DFT results

Crystal & System & Theory & Remark & log10 of the site-normalized net reaction rate in s⁻¹ at 150 °C, with competing channels neglected & log10 of the site-normalized net reaction rate in s⁻¹ at 250 °C, with competing channels neglected & log10 of the site-normalized net reaction rate in s⁻¹ at 350 °C, with competing channels neglected \\
\hline
amorphous HfO2 film surface with an areal OH density of 6.7/nm² & reaction [C2H2N3]* + Hf(NMe2)4 → NMe2* + [C2H2N3]Hf(NMe2)3* (Hf(NMe2)4 = tetrakis(dimethylamido)hafnium) at a full inhibitor layer of 1,2,4-triazole (bound by triazole + OH* → C2H2N3* + H2O; 4.2 per nm²), less one molecule per cell,, lateral cell area 1.19 nm², under 10 Pa of gas & transition-state theory on r2SCAN+rVV10 & not checked against measurements; from a constrained structure, not a true saddle; one patch of a glass that a learned potential made; the product can fall back, so it assumes a further step that takes 1 s; with estimated vibrations & -10.6 & -12.5 & -13.8 \\
amorphous Al2O3 with 7.2 OH per nm² & reaction O-[C3H9Si]* + AlMe3 → O-AlMe2* + [C3H9Si]Me (AlMe3 = trimethylaluminium) at a full inhibitor layer of (dimethylamino)trimethylsilane (bound by SiMe3(NMe2) + H* → SiC3H9* + C2H7N; 2.7 per nm²), 1.11 nm² cell, gas at 10 Pa & transition-state theory on optB88-vdW//r2SCAN+rVV10 & not checked against measurements; one patch of a glass that a learned potential made; the slab has a lower form; with estimated vibrations & -8.7 & -7.5 & -6.6 \\